According to DFT (PBEsol), rutile-phase TiO$_{2}$ with 1 beryllium substituted for titanium and 1 interstitial beryllium for every 8 formula units (lowest-energy configuration found, relaxed to zero stress, space group P1, ideal rutile axes with a ≤ b, single domain at 0 K and constant strain) (remark: the same calculation in r2SCAN+rVV10 missed its lab check; the rutile cell is partly reconstructed; seems to include a switch that may be irreversible; the cell is polar, so this may be a frozen ferroelectric's response; undoped rutile TiO2 comes out much too soft) has a b-axis large-signal dielectric constant κ for a ±1 MV/cm field swing of 305, a ΔP$_{b}$ at 1 MV/cm (stiffer polarity) of 22.56 μC cm⁻², a dielectric energy density at 1 MV/cm applied in the less easily polarised sense of the b axis of 9.15 J/cm³, a ΔP$_{b}$ from 0 to 1 MV/cm (E ∥ b, softer sense) of 31.25 μC cm⁻² and a b-axis energy storage density (ESD) at 1 MV/cm in the softer sense of 9.02 J/cm³. According to DFT (LDA), a rutile-type TiO$_{2}$–ZrO$_{2}$ superlattice with (001) interfaces (5 and 1 cation planes in turn, stress-free, space group Cmcm, the ideal rutile cell's axes a ≤ b, single domain at 0 K and fixed strain) (remark: the same calculation in r2SCAN+rVV10 missed its lab check; the rutile cell can't hold a distortion that may lower it; undoped rutile TiO2 comes out much too soft) has a secant permittivity along the layer normal between ±1 MV/cm of 237, an induced polarization P$_{ind}$ (1 MV/cm, E ⊥ layers) of 20.89 μC cm⁻² and an energy stored per unit volume at 1 MV/cm along the layer normal of 8.72 J/cm³. According to DFT (PBEsol), a cell of 16 MgO formula units in the NaCl structure with 4 Be substituting for Mg (one quasi-random cell, (111) film at -1% biaxial strain, space group P1, pseudocubic axes a ≤ b ≤ c, single domain at 0 K and fixed strain) (remark: not checked against measurements; for one orientation of the dopants; r2SCAN+rVV10 misses the rise in permittivity seen in real (Be,Mg)O films) has an effective out-of-plane k value over ±1 MV/cm of 9.42, a P$_{ind}$ normal to the film (E = 1 MV/cm) of 0.75 μC cm⁻² and a dielectric energy storage density under a field of 1 MV/cm perpendicular to the film of 0.37 J/cm³. At the r2SCAN+rVV10 with PBEsol's Born charges and ε∞ level, Sc-substituted perovskite SrHfO$_{3}$ (1 Sc_Hf + 1 H_i per 8 f.u.) (most favorable arrangement found, cell and ions relaxed, space group P1, pseudo-cubic axes with a ≤ b ≤ c, monodomain fixed-strain response at 0 K) (remark: not checked against measurements) shows an ε$_{r}$ along c between E = −1 and +1 MV/cm of 28.1, a P$_{ind}$ (1 MV/cm, c axis, stiffer polarity) of 2.40 μC cm⁻², a U$_{stored}$ (1 MV/cm, E ∥ c, stiffer polarity) of 1.19 J/cm³, a field-induced polarization at 1 MV/cm along c (softer field polarity) of 2.40 μC cm⁻² and an energy storage density at 1 MV/cm in the softer direction along the c axis of 1.21 J/cm³. At the r2SCAN+rVV10 with PBEsol's Born charges and ε∞ level, a rutile TiO$_{2}$ supercell (8 formula units) containing 1 oxygen vacancy and 2 Ga substituting for Ti (+2% biaxially strained (001) film, most favorable arrangement found, P1 structure, a ≤ b in the ideal rutile setting, single-domain fixed-strain response at 0 K) (remark: this method missed its lab check; the cell is polar, so this may be a frozen ferroelectric's response; undoped rutile TiO2 comes out much too soft) shows an effective out-of-plane k value over ±1 MV/cm of 51.5, an induced out-of-plane polarisation at a field of 1 MV/cm, in the stiffer sense of 4.43 μC cm⁻² and an energy-storage density W at 1 MV/cm normal to the film in the stiffer sense of 2.20 J/cm³. According to DFT (LDA), rutile-phase TiO$_{2}$ with 6 substitutional Ge on the Ti sublattice per 8-formula-unit supercell (one quasi-random cell, stress-free, space group Imm2, the ideal rutile cell's axes a ≤ b, single domain at 0 K and fixed strain) (remark: the same calculation in r2SCAN+rVV10 missed its lab check; undoped rutile TiO2 comes out much too soft) has a b-axis large-signal dielectric constant κ for a ±1 MV/cm field swing of 54.8, a change in polarization along b on applying 1 MV/cm of 4.76 μC cm⁻² and an energy storage density at 1 MV/cm along b of 2.09 J/cm³. According to DFT (PBEsol), TiO$_{2}$:Al,Ta (rutile, 1 Al_Ti + 1 Ta_Ti in 8 f.u.) (+2% biaxially strained (110) film, most favorable arrangement found, P1 structure, a ≤ b in the ideal rutile setting, single-domain fixed-strain response at 0 K) (remark: the same calculation in r2SCAN+rVV10 missed its lab check; for one orientation of the dopants; seems to include a switch that may be irreversible; the cell is polar, so this may be a frozen ferroelectric's response; undoped rutile TiO2 comes out much too soft) has an effective out-of-plane k value over ±1 MV/cm of 179, an induced out-of-plane polarisation at a field of 1 MV/cm, in the stiffer sense of 9.29 μC cm⁻² and an energy-storage density W at 1 MV/cm normal to the film in the stiffer sense of 4.35 J/cm³. According to r2SCAN+rVV10 with PBEsol's Born charges and ε∞, Zr-substituted perovskite CaTiO$_{3}$ (5 Zr on Ti sites per 8 formula units) (one quasi-random atomic arrangement, lattice vectors frozen at their stress-free values, symmetry P1, pseudo-cubic axes a, b, c from shortest to longest, one domain at 0 K) (remark: not checked against measurements; the cell is polar, so this may be a frozen ferroelectric's response; r2SCAN+rVV10 overestimates undoped CaTiO3's permittivity) has a b-axis large-signal dielectric constant κ for a ±1 MV/cm field swing of 50.2, a ΔP$_{b}$ at 1 MV/cm (stiffer polarity) of 4.29 μC cm⁻², a dielectric energy density at 1 MV/cm applied in the less easily polarised sense of the b axis of 2.12 J/cm³, a ΔP$_{b}$ from 0 to 1 MV/cm (E ∥ b, softer sense) of 4.42 μC cm⁻² and a b-axis energy storage density (ESD) at 1 MV/cm in the softer sense of 2.21 J/cm³. At the DFT (LDA) level, rutile TiO$_{2}$ with 4 Al_Ti and 2 V_O per 16-f.u. cell (lowest arrangement found, stress-free, space group C2/m, the ideal rutile cell's axes a ≤ b, single domain at 0 K and fixed strain) (remark: the same calculation in r2SCAN+rVV10 missed its lab check; undoped rutile TiO2 comes out much too soft) shows an ε$_{r}$ along c between E = −1 and +1 MV/cm of 46.7, a ΔP$_{c}$ at 1 MV/cm of 4.05 μC cm⁻² and a stored energy density ∫E dP from 0 to 1 MV/cm along c of 2.01 J/cm³. At the DFT (LDA) level, LaAlO$_{3}$ perovskite (epitaxial (001) film at -2% misfit strain, I4/mcm symmetry, a$_{pc}$ ≤ b$_{pc}$, single-domain state at 0 K, strain held fixed) (remark: not checked against measurements) shows an effective out-of-plane k value over ±1 MV/cm of 26.7, a P$_{ind}$ normal to the film (E = 1 MV/cm) of 2.28 μC cm⁻² and a dielectric energy storage density under a field of 1 MV/cm perpendicular to the film of 1.14 J/cm³. According to r2SCAN+rVV10 with PBEsol's Born charges and ε∞, anatase SnO2 (stress-free, space group I41/amd, the ideal anatase cell's axes a ≤ b, single domain at 0 K and fixed strain) (remark: this method missed its lab check) has a b-axis large-signal dielectric constant κ for a ±1 MV/cm field swing of 9.57, a change in polarization along b on applying 1 MV/cm of 0.76 μC cm⁻² and an energy storage density at 1 MV/cm along b of 0.38 J/cm³. At the DFT (PBEsol) level, a cell of 16 MgO formula units in the NaCl structure with 4 Sr substituting for Mg (one quasi-random cell, stress-free, space group Cm, pseudocubic axes a ≤ b ≤ c, single domain at 0 K and fixed strain) (remark: not checked against measurements; the cell is polar, so this may be a frozen ferroelectric's response; its symmetry isn't settled; r2SCAN+rVV10 misses the rise in permittivity seen in real (Be,Mg)O films) shows a b-axis large-signal dielectric constant κ for a ±1 MV/cm field swing of 50.6, a ΔP$_{b}$ at 1 MV/cm (stiffer polarity) of 3.98 μC cm⁻², a dielectric energy density at 1 MV/cm applied in the less easily polarised sense of the b axis of 1.46 J/cm³, a ΔP$_{b}$ from 0 to 1 MV/cm (E ∥ b, softer sense) of 4.81 μC cm⁻² and a b-axis energy storage density (ESD) at 1 MV/cm in the softer sense of 1.83 J/cm³. At the DFT (LDA) level, rutile TiO2 ((101) film strained 25% of the way to the lattice of RuO2, space group P21/c, the ideal rutile cell's axes, single domain at 0 K and fixed strain) (remark: the same calculation in r2SCAN+rVV10 missed its lab check; undoped rutile TiO2 comes out much too soft) shows an effective out-of-plane k value over ±1 MV/cm of 231, a P$_{ind}$ normal to the film (E = 1 MV/cm) of 20.39 μC cm⁻² and a dielectric energy storage density under a field of 1 MV/cm perpendicular to the film of 9.28 J/cm³. According to r2SCAN+rVV10 with PBEsol's Born charges and ε∞, La/Al co-doped SrTiO$_{3}$ perovskite (1 La replacing Sr and 1 Al replacing Ti per 4 f.u.) (lowest arrangement found, (111) film at -2% biaxial strain, space group P1, pseudocubic axes a ≤ b ≤ c, single domain at 0 K and fixed strain) (remark: this method missed its lab check; for one orientation of the dopants; the cell is polar, so this may be a frozen ferroelectric's response; omits the quantum motion that keeps real SrTiO3 non-polar) has an effective out-of-plane k value over ±1 MV/cm of 70.1, an induced out-of-plane polarisation at a field of 1 MV/cm, in the stiffer sense of 5.96 μC cm⁻² and an energy-storage density W at 1 MV/cm normal to the film in the stiffer sense of 2.91 J/cm³. According to DFT (PBEsol), (Sc, Li) co-doped rutile TiO$_{2}$ (1 Ti-site Sc and 1 interstitial Li in 8 f.u.) (lowest-energy configuration found, relaxed to zero stress, space group P1, ideal rutile axes with a ≤ b, single domain at 0 K and constant strain) (remark: the same calculation in r2SCAN+rVV10 missed its lab check; functionals disagree on whether it's polar; the cell is polar, so this may be a frozen ferroelectric's response; undoped rutile TiO2 comes out much too soft) has an ε$_{r}$ along c between E = −1 and +1 MV/cm of 136, a P$_{ind}$ (1 MV/cm, c axis, stiffer polarity) of 10.15 μC cm⁻², a U$_{stored}$ (1 MV/cm, E ∥ c, stiffer polarity) of 4.86 J/cm³, a field-induced polarization at 1 MV/cm along c (softer field polarity) of 13.73 μC cm⁻² and an energy storage density at 1 MV/cm in the softer direction along the c axis of 7.29 J/cm³. According to DFT (LDA), TiO$_{2}$ with a rutile-type crystal structure ((110) film at -0.5% biaxial strain, space group Cmmm, the ideal rutile cell's axes a ≤ b, single domain at 0 K and fixed strain) (remark: the same calculation in r2SCAN+rVV10 missed its lab check; undoped rutile TiO2 comes out much too soft) has an effective out-of-plane k value over ±1 MV/cm of 178, a P$_{ind}$ normal to the film (E = 1 MV/cm) of 15.71 μC cm⁻² and a dielectric energy storage density under a field of 1 MV/cm perpendicular to the film of 6.81 J/cm³.